compound & symmetry & system & method & remark & result \\
\hline
In4P2AsSb & R3m & +0.8% isotropic strain within the (0001) plane & PBE+D3 & - & strain-induced change in total energy 1.232 meV atom⁻¹; avg. in-plane stress (+ = tension) 0.830 GPa \\
MgSnN2 (magnesium tin nitride) & R3m & +3% strain applied along the [0001] axis & SevenNet-0+D3(BJ) (machine-learned potential) & - & atomic volume 14.4 Å^3/atom \\
Au-Ag-Sn compound AuAgSn2 & P-6m2 & same cell size and shape as AuCuSn2 & DFT-PBE & - & D(E) averaged from about 0.2 eV below to about 0.2 eV above EF 0.345 states/eV per atom \\
barium titanium iridium silicide BaTiIr6Si4 & P6/mmm & - & DFT-PBE & doubtful & D(E) averaged from about 0.4 eV below to about 0.4 eV above EF 0.604 states/eV per atom \\
Pd-Au-Al compound PdAu5Al6 & C2/m & - & MACE-MPA-0 (machine-learned potential) & - & isotropic shear modulus μ (Hill approximation) 20.54 GPa; Young's modulus (Voigt–Reuss–Hill average) 57.16 GPa \\
vanadium molybdenum oxide V3MoO6 & R3 & +1.6% isotropic strain within the (0001) plane & DFT-PBEsol & - & calculated VBM–CBM gap 0.00 eV \\
chromium manganese nickel phosphide CrMn2Ni3P3 & Amm2 & -1% isotropic strain within the (010) plane & DFT-PBEsol & - & net magnetic moment μ 0.77 μB per atom \\
Si5GeN8 & Pm & (001) plane strained biaxially by +3%, remaining dimensions unchanged & PBE0@PBE & - & calculated VBM–CBM gap 5.50 eV \\
Pd4SiGe3 & Pm & at p = 20 GPa & TPSS & - & D(E) averaged from about 0.2 eV below to about 0.2 eV above EF 0.238 states/eV per atom \\
HfZrO4 (HZO) & P2_1 & - & PBE0@PBE & - & calculated VBM–CBM gap 6.42 eV \\
HgZn3S4 & P3m1 & -0.75% biaxial strain in the (0001) plane & HSE06@PBE & - & calculated VBM–CBM gap 1.71 eV \\
Zr-V-W-Mn compound Zr2VWMn4 & R-3m & - & DFT-PBEsol & - & ρ_calc 9.641 g cm⁻³; nearest-neighbor distance averaged over all atoms 2.593 Å; lattice parameter a 4.266 Å; unit cell dimension c 20.88 Å; average nearest-neighbor distance at the 14-coordinate Zr site 2.785 Å \\
vanadium tin selenide VSnSe4 & P-3m1 & moments aligned ferromagnetically & PBE+D3(BJ) & - & net magnetic moment μ 0.18 μB per atom \\
PbSi7C8 & P3m1 & - & DFT (LDA) & - & atomic volume 11.0 Å^3/atom \\
manganese cadmium oxide Mn3Cd3O8 & C2/m & +0.75% strain applied along the [010] axis & DFT-PBEsol & - & atomic volume 12.0 Å^3/atom \\
Ge2SnS2Se & Imm2 & - & DFT-PBEsol & - & calculated VBM–CBM gap 0.00 eV \\